Computed values

Q: What does r²SCAN+rVV10 give for an Al atom (in C2H8AlN2; bonded to N and C, and to 2 N of the surface) of the adsorbed product of the step N-AlEt2* + N2H4 → N-AlEt(NHNH2)* + C2H6 (earlier: AlEt3 monomer binds at N-H and loses Et as C2H6) on AlN(10-10) with one NH2 on each surface Al atom and one H on each surface N atom (θ = 1.08 nm⁻²) (remark: the product may have lower forms)?
A: The Al-N bond distance is 1.85 Å, the Al-C bond distance is 2.00 Å, the distance from Al to the nearest surface N atom is 1.93 Å, the longest Al–N(surf) bond length is 1.94 Å and the perpendicular height above the outermost heavy atom of the adsorbate-free substrate is 0.2 Å.